Simulation summary

- oxygen-vacancy–fluorine complex near the interface of an amorphous SiO2 film on amorphous InGaZnO4, distance from interface 2 into the amorphous InGaZnO4: 0.7 Å: r²SCAN (remark: one site in one model; a lower structure may be missing; includes a wider rearrangement of the stack; not checked against measurements) F binding energy relative to interstitial F 3.8 Å into a-SiO2, positive if bound, E_F at the VBM of a-InGaZnO4 2.22 eV